Computed values

LAK with a full core hole on r²SCAN geometries predicts that the mean spectrum of 8 random O atoms in amorphous InGaZnO4 of low density (5.53 g/cm³) (defect-free, quenched sample 2, 1 eV broadening, energy scale calibrated to ZnO's measured peak) (remark: not checked against measurements; a learned potential made the glass) has an O K-edge XAS peak cross-section (1st of 2 peaks) of 0.90 Mb and a peak absorption cross section at the oxygen K edge (2nd peak out of 2) of 0.39 Mb.